Calculated properties

- Cu2ZnSiTe2Se2 [P1]: rMS-RPBEl (remark: doubtful: it includes the strain energy of another functional's geometry) energy of mixing from Cu2ZnSiTe4 and Cu2ZnSiSe4 in the P1 structure 13.01 meV/atom